Simulation summary

With PBE+D3(BJ), we obtain for an ultrathin sheet of ordered W0.5Mo0.5Te2 (space group Pmn2_1) (1 layer) a N(E) within ~0.2 eV of EF of 0.195 states/eV per atom.

With RPBE, we obtain for a (100)-oriented surface of ordered W0.5Mo0.5Si2 (space group C2/m) (4.1 Å film) a N(E) within ~0.2 eV of EF of 0.763 states/eV per atom.

With GGA-PBEsol, we obtain for the (10-10) surface of AuCuSn2 (space group P-3m1) (14.7 Å film) (remark: doubtful) a N(E) within ~0.2 eV of EF of 0.389 states/eV per atom.

With GGA-PBE, we obtain for CuInTe2 (space group C2/m) a N(E) within ~0.2 eV of EF of 0.667 states/eV per atom and a mean magnitude of the group velocity on the Fermi surface of 5.664 10⁵ m/s.

With GGA-PBEsol, we obtain for a (001) film of NiGe (about 9 Å thick, with Si for the outermost Ge) (remark: doubtful) a N(E) within ~0.2 eV of EF of 0.513 states/eV per atom.

With PW91, we obtain for a (100)-oriented surface of MoGaAs (space group I4mm) (8.2 Å film) a N(E) within ~0.2 eV of EF of 0.623 states/eV per atom.

Calculations on a (001)-oriented surface of B20 RhSn (10.2 Å film) with PW91 yield a N(E) within ~0.2 eV of EF of 0.518 states/eV per atom.

With GGA-PBE, we obtain for a (110)-oriented surface of fluorite-type LuH2 (space group Fm-3m) (10.6 Å film) a N(E) within ~0.2 eV of EF of 0.247 states/eV per atom.

With AM05, we obtain for PtPdGe2 (space group Pmn2_1) a N(E) within ~0.2 eV of EF of 0.254 states/eV per atom.

Calculations on a (010)-oriented surface of V2HfTa2C5 (space group Immm) (8.8 Å film) with r2SCAN meta-GGA yield a N(E) within ~0.2 eV of EF of 0.354 states/eV per atom.

Calculations on a (11-20)-oriented surface of CoNi (space group R-3m) (3.7 Å film) with GGA-PBEsol yield a N(E) within ~0.2 eV of EF of 1.527 states/eV per atom and a largest atomic spin magnetic moment of 1.922 μB.

Calculations on alpha-ZrSi (space group Pnma) with BLYP yield a N(E) within ~0.2 eV of EF of 0.269 states/eV per atom.

With GGA-PBEsol, we obtain for the (001) surface of Ta3Ge5Si (space group C2) (6.8 Å film) a N(E) within ~0.2 eV of EF of 0.684 states/eV per atom.

Calculations on a (110) thin film of FeAl (about 8 Å thick, with Co for the outermost Al) with RPBE yield a N(E) within ~0.2 eV of EF of 1.304 states/eV per atom, a spin polarization ratio near the Fermi energy of -59.39 % and a largest atomic spin magnetic moment of 2.623 μB.

Calculations on an ultrathin sheet of HfVS4 (space group P2/m) (1 layer) with GGA-PBE yield a N(E) within ~0.2 eV of EF of 0.466 states/eV per atom, a spin polarization ratio near the Fermi energy of 92.45 % and a largest atomic spin magnetic moment of 1.152 μB.

With GGA-PBE, we obtain for a (100)-oriented surface of IrPd2NiGe2 (space group P4/nmm) (7.4 Å film) a N(E) within ~0.2 eV of EF of 0.519 states/eV per atom.

Calculations on L12 PdPt3 with GGA-PBE yield a N(E) within ~0.2 eV of EF of 1.884 states/eV per atom.

With DFT-LDA, we obtain for a (110)-oriented surface of CSi4 (space group C2/m) (9.5 Å film) a N(E) within ~0.2 eV of EF of 0.253 states/eV per atom.

Calculations on a (110)-oriented surface of ScPdZnAl (space group F-43m) (9.0 Å film) with DFT-LDA yield a N(E) within ~0.2 eV of EF of 0.622 states/eV per atom.

Calculations on a (0001)-oriented surface of CrSi2-type TaGe2 (13.5 Å film) with r2SCAN meta-GGA yield a N(E) within ~0.2 eV of EF of 0.562 states/eV per atom.

With GGA-PBEsol, we obtain for a (010)-oriented surface of VMo2GeSi5 (space group Cm) (4.5 Å film) a N(E) within ~0.2 eV of EF of 0.661 states/eV per atom.

With r2SCAN meta-GGA, we obtain for a (100)-oriented surface of VWN2 (space group Imm2) (4.2 Å film) a N(E) within ~0.2 eV of EF of 0.854 states/eV per atom.

Calculations on a (110)-oriented surface of ordered Zr0.5Ti0.5Si2 (space group F222) (8.6 Å film) with DFT-LDA yield a N(E) within ~0.2 eV of EF of 0.654 states/eV per atom.

Calculations on a (110)-oriented surface of TiCo (space group Pm-3m) (10.4 Å film) with DFT-LDA (remark: doubtful) yield a N(E) within ~0.2 eV of EF of 0.918 states/eV per atom and a largest atomic spin magnetic moment of 0.000 μB.

With GGA-PBEsol, we obtain for a (110)-oriented surface of Nb2TaCN2 (space group I4mm) (4.4 Å film) a N(E) within ~0.2 eV of EF of 0.499 states/eV per atom.

With DFT-LDA, we obtain for a (110)-oriented surface of Cu (8.8 Å film) (remark: doubtful) a N(E) within ~0.2 eV of EF of 0.267 states/eV per atom.

With GGA-PBEsol, we obtain for a (010)-oriented surface of PdAg2ZnAl4 (space group Amm2) (4.5 Å film) a N(E) within ~0.2 eV of EF of 0.517 states/eV per atom.

Calculations on a (0001) thin film of MgAl2 (about 7 Å thick ({111} on the underlying cubic axes), with Tl for the outermost Al) with rSCAN yield a N(E) within ~0.2 eV of EF of 0.396 states/eV per atom.

Calculations on the (110) surface of Heusler TiFe2Sn (space group Fm-3m) (4.2 Å film) with GGA-PBE (remark: doubtful) yield a N(E) within ~0.2 eV of EF of 1.590 states/eV per atom.

Calculations on the (110) surface of Co (space group Fm-3m) (6.1 Å film) with GGA-PBEsol yield a N(E) within ~0.2 eV of EF of 1.197 states/eV per atom, a spin polarization ratio near the Fermi energy of -74.79 % and a largest atomic spin magnetic moment of 1.818 μB.

Calculations on a (110)-oriented surface of AgCuNiSn (space group F-43m) (8.7 Å film) with GGA-PBE (remark: doubtful) yield a N(E) within ~0.2 eV of EF of 0.477 states/eV per atom.

Calculations on a (001)-oriented surface of fcc In (11.7 Å film) with GGA-PBEsol (remark: doubtful) yield a N(E) within ~0.2 eV of EF of 0.439 states/eV per atom.